Computed values

LAK on r2SCAN geometries run on amorphous-phase InGaZnO4, Zn atom (neighbours O at 1.96, 2.01 and 2.10 Å; nearest metal Ga at 2.71 Å; 1.61 Å from the defect) at an O vacancy (charge +1; the missing O was bonded to 1 In, 1 Ga and 2 Zn; nearest metals Zn at 1.6 Å, Ga at 1.9 Å, Zn at 2.3 Å, In at 3.0 Å and Ga at 3.2 Å) (remark: not checked against measurements; a learned potential made the glass; the structure isn't a minimum in HSE06; the isotropic part lacks core polarization; this form is never the stable one in HSE06) finished: isotropic ⁶⁷Zn hyperfine coupling constant = 258 MHz, smallest-magnitude principal component of the zinc-67 hyperfine interaction = 248 MHz, intermediate-magnitude ⁶⁷Zn A-tensor principal component = 251 MHz, ⁶⁷Zn hyperfine principal value (largest in magnitude) = 277 MHz